Simulation summary

r2SCAN+rVV10 predicts that cubic Laves phase LuAl2 (Fd-3m) (element: Al) has a main component Vzz of the aluminum EFG tensor of 0.86 10²¹ V/m², an EFG asymmetry parameter η at Al of 0.00, a ²⁷Al quadrupolar coupling constant of 3.04 MHz and a highest ²⁷Al NQR frequency of 0.91 MHz. r2SCAN+rVV10 gives CsAlSi (P63/mmc) a main component Vzz of the aluminum EFG tensor of 5.12 10²¹ V/m², an EFG asymmetry parameter η at Al of 0.00, a highest ²⁷Al NQR frequency of 5.44 MHz and a ²⁷Al quadrupolar coupling constant of 18.15 MHz.